Task: estimate the PET-OMat-S (machine-learned potential) result for Ga₂Au₂Co (P3m1, no. 156).
Answer: volume 17 Å³/atom

Q: What does PBEsol+D3(BJ) give for lithium orthophosphate (I4̄2m, no. 121)?
A: The mean electron effective mass is 0.62 m_e.

Q: What does hybrid DFT (HSE06) give for In₃AuRh₂Y₃ (P6̄2m, no. 189)?
A: The density of states within about 0.4 eV of the Fermi level is 0.503 states/eV per atom.

Q: What does PBEsol+DMFT give for a (100)-oriented slab of MnGe₄Se₅ (approx. thickness 9 Å, Pb instead of the outermost Ge)?
A: The largest lasting moment of a d shell in the paramagnet is 4.769 μB and the largest instantaneous moment of a d shell is 4.794 μB.

Task: estimate the DFT (r2SCAN) result for Ga₂AuAg₃Ti₂ (P4mm, no. 99).
Answer: volume 17 Å³/atom

Task: estimate the rMS-RPBEl result for neutral aluminum on the magnesium site (site 2 of 2) in AlAg₁₂Mg₃ (P4/mmm, no. 123) (32 atoms per supercell).
Answer: density of states within about 0.4 eV of the Fermi level 0.305 states/eV per atom

Task: estimate the DFT-LDA result for the (112̄0) surface plane of In₂CuAgNi₂ (P3m1, no. 156) (6.5 Å thick film).
Answer: surface energy 1.4 J/m2

Task: estimate the SevenNet-l3i5 (machine-learned potential) result for BaSrIrO4 (Cmcm).
Answer: elastic Debye temperature 344.8 K

Q: What does DFT (r2SCAN) give for the (001) surface plane of Co₄ZrP₂ (P4₂/mnm, no. 136) (7.0 Å thick film)?
A: The density of states within about 0.2 eV of the Fermi level is 0.434 states/eV per atom, the spin polarisation near the Fermi level is -49.41 % and the largest spin moment on one atom is 1.644 μB.

Q: What does hybrid DFT (HSE06) give for ordered In₀.₅Ga₁.₅S₃ (P1, no. 1)?
A: The volume is 23 Å³/atom.

Q: What does r2SCAN+D3(BJ) give for a sheet of TaPt2SSe5 (Cm) (1 layer)?
A: The cleavage energy is 0.4 J/m2.

Q: What does DFT (r2SCAN) give for GdCo2Si2 (I4/mmm)?
A: The density of states within about 0.4 eV of the Fermi level is 0.474 states/eV per atom and the largest spin moment on one atom is 6.860 μB.

Q: What does r2SCAN+SOC give for Ni2AgSn (Ama2)?
A: The density of states within about 0.2 eV of the Fermi level is 0.622 states/eV per atom.

Q: What does r2SCAN+SOC give for a silicon-on-gallium substitution (site 1 of 3) in Ga₄PtIr₃Sr₂ (P4̄m2, no. 115) (1 out of 16)?
A: The density of states within about 0.4 eV of the Fermi level is 0.375 states/eV per atom.

Task: estimate the DFT (PBEsol) result for a carbon-on-oxygen substitution in zinc orthosilicate (I4̄2d, no. 122) (1 out of 16).
Answer: substitution energy 7.5 eV

Task: estimate the DFT-LDA result for a neutral fluorine-site vacancy (site 4 of 4) in ZrCdTlF₇ (Cmcm, no. 63) (40-site supercell, all Δμ = 0 relative to the elemental phases) (remark: doubtful: it includes the strain energy of another functional's geometry).
Answer: formation energy 5.4 eV

Task: estimate the GFN1-xTB (tight binding) result for VTi₃C₃N (Cm, no. 8).
Answer: volume 9 Å³/atom

Task: estimate the WC result for TlNa₄I₅ (Immm, no. 71).
Answer: calculated band gap 3.1 eV

Task: estimate the DFT (PBEsol) result for Mn substituting for Co in CoPd5 (R32) (1 in 4).
Answer: substitution energy -0.9 eV

Q: What does rev-vdW-DF2 give for the (112̄0) surface plane of MnNaRb₂H₆ (P3̄m1, no. 164) (11.9 Å thick film) (remark: doubtful: it includes the strain energy of another functional's geometry)?
A: The surface energy is 0.3 J/m2.

Task: estimate the hybrid DFT (HSE06) result for the (110) surface plane of C54 titanium disilicide (Fddd, no. 70) (8.2 Å thick film).
Answer: density of states within about 0.2 eV of the Fermi level 0.426 states/eV per atom

Q: What does PET-OMat-S (machine-learned potential) give for MgCa₄ (I4/m, no. 87) (remark: without LO-TO splitting)?
A: The highest zone-center phonon frequency is 174 cm-1.

Task: estimate the SevenNet-l3i5 (machine-learned potential) result for AlGa₂Ni₄Y (R3̄m, no. 166).
Answer: lowest optical phonon at the zone centre (negative if imaginary) 81.13 cm⁻¹

Task: estimate the DFT (r2SCAN) result for the neutral krypton interstitial in CuPdP₂O₇ (C2, no. 5) (33 atoms per supercell) (remark: not the ground state).
Answer: density of states within about 0.4 eV of the Fermi level 0.151 states/eV per atom, spin polarisation near the Fermi level -28.49 %, net spin moment of the cell 2.984 μB and largest spin moment on one atom 0.726 μB